Calculated properties

| Compound | Space group | Functional | Result |
|---|---|---|---|
| stannite-type Cu2ZnSiTe4 | - | r2SCAN+rVV10 | rms displacement along one axis at 0 K (Cu) 0.051 Å; rms displacement along one axis at 0 K (Zn) 0.050 Å; rms displacement along one axis at 0 K (Si) 0.050 Å; rms displacement along one axis at 0 K (Te) 0.039 Å |
| Y6Pt13Ga4 | Im-3m | r²SCAN | rms displacement along one axis at 0 K (Y) 0.039 Å; rms displacement along one axis at 0 K (Pt) 0.031 Å; rms displacement along one axis at 0 K (Ga) 0.042 Å |
| Sc2Ti2O7 | C2/m | r²SCAN | rms displacement along one axis at 0 K (Sc) 0.041 Å; rms displacement along one axis at 0 K (Ti) 0.038 Å; rms displacement along one axis at 0 K (O) 0.060 Å |
| Pt5TlSi | P4/mmm | r²SCAN | rms displacement along one axis at 0 K (Pt) 0.032 Å; rms displacement along one axis at 0 K (Tl) 0.032 Å; rms displacement along one axis at 0 K (Si) 0.046 Å |
| Li2C2O4 (dilithium oxalate) | P21/c | r²SCAN | rms displacement along one axis at 0 K (Li) 0.092 Å; rms displacement along one axis at 0 K (C) 0.055 Å; rms displacement along one axis at 0 K (O) 0.067 Å |
| YbOCl | R-3m | r2SCAN+rVV10 | rms displacement along one axis at 0 K (Yb) 0.030 Å; rms displacement along one axis at 0 K (O) 0.052 Å; rms displacement along one axis at 0 K (Cl) 0.052 Å |
| Ni2PdF8 | C2/m | r2SCAN+U | rms displacement along one axis at 0 K (Ni) 0.041 Å; rms displacement along one axis at 0 K (Pd) 0.033 Å; rms displacement along one axis at 0 K (F) 0.062 Å |
| PtSiSb | P21/c | r²SCAN | rms displacement along one axis at 0 K (Pt) 0.028 Å; rms displacement along one axis at 0 K (Si) 0.046 Å; rms displacement along one axis at 0 K (Sb) 0.033 Å |
| RuSi (ruthenium monosilicide) | C2/m | r²SCAN | rms displacement along one axis at 0 K (Ru) 0.032 Å; rms displacement along one axis at 0 K (Si) 0.047 Å |
| CsCoCl3 (cesium trichlorocobaltate(II)) | P63/mmc | r2SCAN+U+rVV10 | rms displacement along one axis at 0 K (Cs) 0.050 Å; rms displacement along one axis at 0 K (Co) 0.050 Å; rms displacement along one axis at 0 K (Cl) 0.060 Å |
| ScNi2 | Fd-3m | r²SCAN | rms displacement along one axis at 0 K (Sc) 0.048 Å; rms displacement along one axis at 0 K (Ni) 0.042 Å |
| Rh2(SeO3)3 | P63/m | r²SCAN | rms displacement along one axis at 0 K (Rh) 0.033 Å; rms displacement along one axis at 0 K (Se) 0.037 Å; rms displacement along one axis at 0 K (O) 0.060 Å |